Calculations on an O atom (bonded to 2 Ga and 1 Zn; 3.49 Å from the defect) at an O vacancy (charge +2; the missing O was bonded to 1 Ga and 2 Zn; nearest metals Zn at 2.0 Å, Zn at 2.0 Å, Ga at 2.6 Å, Ga at 2.9 Å and In at 3.7 Å) in InGaZnO4 with an amorphous structure with LAK on r2SCAN geometries (remark: such values missed their lab check; a learned potential made the glass; includes a lasting rearrangement of the glass) yield a quadrupole coupling C_Q of ¹⁷O of 4.22 MHz.